Computed values

Hf2TiSiO8 in Cmm2
functional: PBEsol
distance from O to its farthest first-shell neighbor: 2.072 Å

monoclinic Ca3RhCu in P21/m, ε_biax = +0.8% in the (100) plane
functional: r2SCAN
E_strain: 0.601 meV atom⁻¹
half-trace of the in-plane stress tensor (compression negative): 0.555 GPa

monoclinic NbW3S4Te4 in Pm
functional: rev-vdW-DF2
atomic volume: 22.2 Å³/atom

hexagonal Hf3Rh2PdAl3 in P-62m, ε_biax = -2% in the (0001) plane
functional: PBEsol
electronic density of states near the Fermi level (within about 0.2 eV): 0.465 states/eV per atom
half-trace of the in-plane stress tensor (compression negative): -3.157 GPa

monoclinic Lu6As2Sb3Bi in C2/m
functional: MACE-MPA-0 (machine-learned potential)
Voigt–Reuss–Hill shear modulus: 39.81 GPa
polycrystalline Young's modulus (Hill): 99.58 GPa
Poisson's ratio (Hill): 0.251
polycrystalline P-wave velocity: 3.605 km/s
polycrystalline transverse sound velocity: 2.080 km/s
Debye temperature from elastic wave velocities: 230.1 K

MgCd2Te3 in Cc, +1% uniaxial strain along [010]
functional: EV93
calculated smallest direct gap: 1.788 eV

orthorhombic In2AgSb in Amm2
functional: PET-OMat-S (machine-learned potential)
Voigt–Reuss–Hill shear modulus: 8.85 GPa
polycrystalline Young's modulus (Hill): 24.71 GPa
Poisson's ratio (Hill): 0.396
polycrystalline P-wave velocity: 2.855 km/s
polycrystalline transverse sound velocity: 1.187 km/s
Debye temperature from elastic wave velocities: 128.2 K

CSe2 in P42/mnm
functional: LDA
CBM effective mass: 1.12 m₀

MnAu3In in P21/m
functional: SevenNet-0 (machine-learned potential)
lowest Γ-point phonon frequency excluding acoustic modes (imaginary reported as negative): 31.80 cm-1

cubic WP in Fm-3m
functional: HSE06
remark: doubtful: it includes the strain energy of another functional's geometry
total-energy difference E − E_Pnma: 938.9 meV atom⁻¹

tetragonal Rh2AgGe in P4/mmm, 33% unlike-species pairs, P4/mmm ordering
functional: SCAN
remark: doubtful: it includes the strain energy of another functional's geometry
energy difference ΔE with respect to the Fm-3m ordered configuration: -100.3 meV atom⁻¹

Mo8Cr in I4/mmm, -1% biaxial strain in the (001) plane
functional: PBEsol
electronic density of states near the Fermi level (within about 0.2 eV): 0.629 states/eV per atom
E_strain: 5.496 meV atom⁻¹
half-trace of the in-plane stress tensor (compression negative): -5.924 GPa

tetragonal In4GeSb2Te in I-42m
functional: PET-OMAD-S+D3(BJ) (machine-learned potential)
single-crystal elastic constant C44: 23.08 GPa
Poisson's ratio (Hill): 0.338
polycrystalline P-wave velocity: 3.421 km/s
polycrystalline transverse sound velocity: 1.693 km/s
Debye temperature from elastic wave velocities: 177.9 K

tetragonal Cd8Ge in I4/mmm
functional: HSE06
electronic density of states near the Fermi level (within about 0.2 eV): 0.254 states/eV per atom

tetragonal LiAg2TaSe4 in I-4, -3% uniaxial deformation along [100]
functional: r2SCAN
atomic volume: 25.9 Å³/atom

LiGa3As2Se2 in P-4m2
functional: MACE-MPA-0 (machine-learned potential)
K0: 44 GPa